First-principles data

With transition-state theory with Eckart tunneling on r2SCAN-D4//ωB97X-D3(BJ), we obtain for the gas-phase oxidative addition Rh(hfac)(CO)2 + H2 → RhH2(hfac)(CO)2 (hfac: hexafluoroacetylacetonate) (remark: the same calculation in ωB97M-V missed its lab check on rates; may be far slower at low pressure) a log10 of the bimolecular rate constant in cm³/(molecule·s) at 100 °C (high-pressure limit) of -23.7, a log10 of the bimolecular rate constant in cm³/(molecule·s) at 200 °C (high-pressure limit) of -21.1, a log10 of the bimolecular rate constant in cm³/(molecule·s) at 300 °C (high-pressure limit) of -19.4 and a log10 of the bimolecular rate constant in cm³/(molecule·s) at 400 °C (high-pressure limit) of -18.2.
With r2SCAN+SOC, we obtain for cubic Li₂RhAl (space group F4̄3m) (DFT-r2SCAN optimised crystal structure) a ballistic-limit conductance per cross-sectional area, current crossing the (001) plane of 0.801 ×10¹⁵ S/m², a ballistic-limit conductance per cross-sectional area, current crossing the (110) plane of 0.757 ×10¹⁵ S/m² and a ballistic-limit conductance per cross-sectional area, current crossing the (111) plane of 0.764 ×10¹⁵ S/m².
With HSE06 on r2SCAN+rVV10 geometries, we obtain for a free-standing ZrO₂ slab (parent phase: polar orthorhombic Pca21, orientation: (001), cation layers: 6) (P along c, 1 F⁻ adsorbed on the P+ surface and 1 F substituting for O on the P− surface per 27 Å²) (remark: not checked against measurements; rough, as the bare film leaves this phase) a surface charge-pair formation energy E_f with respect to the clean film (per pair, HF in, H₂O out, favorable if negative) of -1.707 eV.
With r2SCAN, we obtain for an O atom (bonded to 4 In; 3.49 Å from the defect) at interstitial H (charge -1; as H on metal; nearest metals In at 1.8 Å, Zn at 2.3 Å, Zn at 2.6 Å, Zn at 2.7 Å and In at 3.2 Å) in amorphous oxide of In and Zn in the atomic ratio 1:1 (remark: such values missed their lab check; a learned potential made the glass; usually not the lowest form at this charge; the sign means little, as η is near 1) a C_Q(¹⁷O) of 1.00 MHz and a quadrupolar asymmetry parameter ηQ of 0.94.
With r2SCAN+rVV10//rev-vdW-DF2, we obtain for Mo(PF₂)(PF₃) on the (110) surface of molybdenum (remark: the same calculation in rev-vdW-DF2 missed its lab check; some starts fell apart, so it may be short-lived) a formation energy taking Mo(s), HF(g), PH₃(g) and H₂(g) as the reference states of -5.41 eV.
Calculations on the etch step (*Si)SiCl3 → *SiCl + SiCl2(g) (SiCl2 leaving) on Si(111), with one H on each top Si atom (1.15 nm² cell) with rev-vdW-DF2//r2SCAN+rVV10 (remark: r2SCAN+rVV10 missed its lab check on desorption) yield a ΔE_rxn (to separated products) of 1.69 eV and a desorption energy of the gaseous reaction product of 0.28 eV.
Calculations on an O atom (bonded to 4 In; 2.93 Å from the defect) at an O vacancy holding two H (charge 0; as two H on metals; the missing O was bonded to 3 In and 1 Zn; nearest metals In at 1.9 Å, In at 2.5 Å, In at 2.5 Å, Zn at 2.6 Å and In at 3.6 Å) in a-In–Ga–Zn–O with cation ratio In:Ga:Zn = 5:1:3 with r2SCAN (remark: such values missed their lab check; a learned potential made the glass) yield a C_Q(¹⁷O) of -1.76 MHz and a quadrupolar asymmetry parameter ηQ of 0.82.
With ωB97M-V without VV10//ωB97X-D3(BJ), we obtain for gaseous RhH(chd) (name: (1,3-cyclohexadiene)hydridorhodium) an electric dipole moment of 2.44 D.
Calculations on SiF₂I₂* dissociation to SiFI₂* + F* on Si-terminated IrSi(011) (cell axes ordered b < a < c) with r2SCAN+rVV10//rev-vdW-DF2 (remark: the same calculation in rev-vdW-DF2 missed its lab check; only an estimate, as no saddle converged) yield an activation energy (Ea) relative to the adsorbed reactant state of 0.62 eV and a transition-state energy relative to the gas-phase reactant of -0.09 eV.
Calculations on an ordered alloy with boron at a site fraction x = 1/16 on the germanium sublattice of germanium (space group Fd3̄m) (F4̄3m Ge₁₅B cell, zero net charge, [111] tensile loading, transverse and shear stresses relaxed) with r2SCAN yield a relative change in volume ΔV/V0 under 14.4% tensile strain of 10.9 %, a relative change in volume ΔV/V0 under 15% tensile strain of 11.3 %, a relative change in volume ΔV/V0 under 15.6% tensile strain of 11.9 %, a relative change in volume ΔV/V0 under 16.2% tensile strain of 12.7 % and a relative change in volume ΔV/V0 under 17.5% tensile strain of 13.7 %.
With ωB97M-V//r2SCAN+rVV10, we obtain for the reaction Ru(chd)(CO)3 → Ru(chd)(CO)2* + CO (Ru(chd)(CO)3 = tricarbonyl(1,3-cyclohexadiene)ruthenium) at a full inhibitor layer of (dimethylamino)trimethylsilane (bound by SiMe3(NMe2) + H* → SiC3H9* + C2H7N; 2.8 per nm²), less one molecule per cell, on amorphous SiO₂ with 4.1×10¹⁴ OH/cm² (in-plane cell area 1.45 nm²) (remark: not checked against measurements; a product has no bond to the surface, and might desorb; one patch of a glass that a learned potential made; the slab has a lower form) a ΔE_rxn (separated reactants → adsorbed products) of 0.53 eV and a reaction energy including product desorption, relative to the separated reactants of 0.76 eV.
Calculations on an N atom (in C6H23HfN6Ti; bonded to 2 H, Hf and Ti) of the adsorbed product of the step Hf-N-H* + Ti(NMe2)4 → Hf-N-Ti(NMe2)3* + HNMe2 (earlier: HfCl4 binds at N-H and loses Cl as HCl, then NH3 replaces the grafted group's Cl with NH2, releasing HCl (three times)) on (0001) face of beta-Si₃N₄ bearing 6.0 NH₂ and 6.0 NH species per square nanometre (adsorption density 0.67 nm⁻²) with PBEsol ΔSCF on r2SCAN+rVV10 geometries (remark: its lab check passed, but had no case like this; the product may have lower forms) yield a N 1s core ionization energy (relative to the vacuum level of the surface with no adsorbate, calibrated using one experimental peak) of 401.12 eV and a N 1s BE shift from the substrate signal of 0.57 eV.
Calculations on the gas-phase dissociative electron attachment e⁻ + Cu(OH)(Me-amd) → Cu(OH)⁻ + Me-amd (Me-amd: N,N'-dimethylacetamidinato) with B2GP-PLYP-D3(BJ)//ωB97X-D3(BJ) (remark: not checked against measurements) yield a reaction threshold energy from thermochemistry at 0 K of 1.29 eV.
Calculations on nickel at the gallium position in α-gallium(III) oxide (space group R3̄c) with r2SCAN with HSE06 band edges (remark: such peaks were too low in GaN; this method missed its lab check on levels) yield a peak photon energy emitted if electron capture by the 0 charge state is radiative of 1.28 eV.
With RPBE//r2SCAN+rVV10, we obtain for the etch step *NbBr3 + *Br → NbBr4(g) (the Nb is an adatom, and takes Br from the terrace) on Nb(110) with 3.3 Br per nm² on its terrace (1.23 nm² cell) (remark: not checked against measurements; a higher saddle may lie on the way; other bonds change too) a kinetic barrier of 0.41 eV and an ETS − E_products(ads) of 0.11 eV.
With ωB97M-V//r2SCAN+rVV10, we obtain for AlMe2(OiPr) adsorbed on Si0.5Ge0.5(100)-(2×1), with one Cl on each dimer atom (associative (non-dissociative) adsorption at 0.82 nm⁻²) (remark: not checked against measurements; one random arrangement of the alloy; counts from the monomer, though the vapour can be largely dimers; at best metastable, as a reacted form is lower in r2SCAN+rVV10) an E_ads (negative for stable adsorption) of -0.55 eV.
With r2SCAN+rVV10, we obtain for the layered Ruddlesden-Popper perovskite Ca₄Ti₃O₁₀ (fully relaxed, space group P21/c, axes of the ideal Ruddlesden-Popper cell with a ≤ b) (remark: this method missed its lab check; the Ruddlesden-Popper cell can't hold tilts that may lower it) a wavenumber of the soft transverse optical phonon polarised along a of 82 cm⁻¹, a soft-mode frequency (E ∥ b) of 82 cm⁻¹, a soft-mode frequency ωs in the c direction of 229 cm⁻¹, a soft-mode fraction of the ionic dielectric constant along a of 0.27, a Δε_soft/ε_ion along b of 0.27 and a proportion of the ionic dielectric response along c arising from the soft phonon of 0.23.
Calculations on the jump of one matrix gold atom into an adjacent vacant gold site in monoclinic AuAl (space group P2₁/m) (hop of 2.93 Å from Au Wyckoff position 2e (closest atom Al, 2.59 Å away) to a symmetry-equivalent position, Δr = (-0.38, -0.5, -0.01) in reduced coordinates of the β = 92° cell) with LAK + a wind-force scattering model (remark: the same calculation in r2SCAN missed its lab check) yield a wind effective valence times resistivity, K, with the current parallel to the atomic jump (negative sign for a wind force along the electron flow) of -204 μΩ·cm.
Calculations on a Ga atom (bonded to 5 O; 2.47 Å from the defect) at an O vacancy holding two H (charge +2; as one H on metal and a hydroxyl; the missing O was bonded to 1 In, 1 Ga and 2 Zn; nearest metals Ga at 1.7 Å, Zn at 2.1 Å, Zn at 2.3 Å, In at 2.8 Å and Ga at 3.5 Å) in a-In–Ga–Zn–O with cation ratio In:Ga:Zn = 1:3:2 with HSE06 on r2SCAN geometries (remark: such values missed their lab check; a learned potential made the glass) yield a ⁷¹Ga quadrupolar coupling constant C_Q of -14.4 MHz.
With r2SCAN+rVV10, we obtain for a neutral P atom on Si's site in clean Ge-terminated Si(001)-(2×1) (in-plane supercell area 2.36 nm²) a mean length of the P atom's bonds to the host (in the ninth atomic layer) of 2.34 Å.
Calculations on Si-O bond breaking by H2O, with assistance from H₃PO₄, in the water-solvated SiF₃-OSi(OH)₃ cluster model of SiO₂ (1 M etchant, 3 more waters treated explicitly, associative channel) with r2SCAN-D4/SMD//B3LYP-D4 (remark: this method missed its lab check) yield a Gibbs energy of activation at 25 °C taken as the largest increase from the reactants or any preceding minimum of 35.7 kJ mol⁻¹ and a log10(k_Eyring/s⁻¹) per bond at 25 °C with 1 mol/L etchant of 6.5.
Calculations on splitting of chemisorbed AlF₂I into adsorbed AlFI and a fluorine adatom on Al-terminated Al₃Ti(110) with optB88-vdW//rev-vdW-DF2 (remark: the same calculation in rev-vdW-DF2 missed its lab check) yield an activation energy (Ea) relative to the adsorbed reactant state of 0.64 eV and a transition-state energy relative to the gas-phase reactant of -1.65 eV.
With DD-RSH-CAM, we obtain for niobium at the silicon position in sinoite (disilicon dinitride oxide) (remark: this method missed its lab check on levels) a photoluminescence linewidth at 300 K for recombination of a conduction-band electron with the defect in charge state +1 of 0.80 eV.
Calculations on cadmium at the zinc position in zinc telluride (neutral charge state, defect density 1×10²⁰ cm⁻³) with HSE06 (partly with r2SCAN force constants) + T-matrix and Boltzmann transport (remark: the same calculation in r2SCAN missed its lab check; a lower structure may have been missed; this charge state may not be the stable one) yield a κL at 200 K of 22.0 W m-1 K-1, a κL at 400 K of 10.8 W m-1 K-1 and a κL at 600 K of 6.78 W m-1 K-1.
With CCSD(T)//PBE0-D3(BJ), we obtain for the gas-phase reaction VF → V + F (remark: a ground state's spin is unsure; a large T1 diagnostic; the program warned about an electronic state) a BDE at 298 K of 530.3 kJ mol⁻¹.
Calculations on the gas-phase reaction La(OiPr)3 + NH3 → La(NH2)(OiPr)2 + iPrOH with CCSD(T)//PBE0-D3(BJ) (remark: not checked against measurements; the saddle lies below the separated products; the reactants first form a complex; the barrier from the reactants' complex may be much higher) yield a HTS − ΣH(separated reactants) at 298 K, one step of -9.4 kJ mol⁻¹.
Calculations on the gas-phase reaction MoCl3(OH)2 → MoCl2(OH)2 + Cl with r2SCAN-D4//PBE0-D3(BJ) yield a BDE at 298 K of 268.8 kJ mol⁻¹.
Calculations on the gas-phase reaction Hf(NMe2)3(OEt) → Hf(NMe2)3 + OEt with ωB97M(2)//PBE0-D3(BJ) (remark: not checked against measurements) yield a BDE at 298 K of 509.2 kJ mol⁻¹.
With r2SCAN, we obtain for an In atom (bonded to 6 O; 3.73 Å from the defect) at an O vacancy holding two H (charge +2; as one H on metal and a hydroxyl; the missing O was bonded to 2 In and 2 Ga; nearest metals Ga at 1.8 Å, Ga at 2.2 Å, In at 2.4 Å, In at 2.5 Å and Zn at 3.5 Å) in a-In–Ga–Zn–O with cation ratio In:Ga:Zn = 4:2:3 (remark: not checked against measurements; a learned potential made the glass; without the cell's charged background, about 0.2 eV higher per unit of positive charge; with the core hole its sign may differ) an initial-state In 1s core-level binding energy shift relative to the In average in the defect-free film of 0.17 eV and an initial-state chemical shift of the In 1s XPS binding energy from the same atom's defect-free value of -0.09 eV.
Calculations on the reaction O-H* + MoOCl4 → O-MoOCl3* + HCl on disordered RuO₂ on Ru(0001) with an OH density of 3.8 nm⁻² (ruthenium native-oxide model) (in-plane cell area 1.57 nm²) with RPBE//r2SCAN+rVV10 (remark: r2SCAN+rVV10 missed its lab check on barriers; its electronic state is in doubt; one patch of a glass that a learned potential made; other bonds change too) yield a transition-state energy relative to the separated reactants of 1.18 eV.
With ωB97M-V//ωB97X-D3(BJ), we obtain for the gas-phase dissociation ZrCpCl2⁻ → ZrCl2 + Cp⁻ (remark: not checked against measurements; a ground state's spin is unsure) a reaction energy for dissociation at 0 K of 3.94 eV.
With ωB97M-V/SMD//B3LYP-D4, we obtain for the intermediate in the aqueous oxidation of the Si-Si bond of Si(OH)F2-SiH3 (a cluster model of silicon) by H2O2 (3 further explicit waters, etchant at 1 mol/L, multistep oxidation; at this point: adduct) a Si–Si(leaving group) Wiberg bond index of 0.85, a partial charge on the central Si from IAO population analysis of 1.61 e and an IAO charge q(Si) of the leaving atom of 0.27 e.